Q: What does HISS give for a single oxygen vacancy near the interface between (100)-oriented orthorhombic HfO₂ and the amorphous SiO₂ beneath it (at a depth of 0.4 Å inside the orthorhombic HfO₂, measured from interface 2, with 2 Hf nearest neighbours) (remark: one site in one model; the same calculation in HSE06 missed its lab check)?
A: The Fermi energy, from the orthorhombic HfO₂ VBM, at which charge states +2 and 0 are equally stable is 5.29 eV and the Fermi energy, from the orthorhombic HfO₂ VBM, at which charge states 0 and -2 are equally stable is 6.09 eV.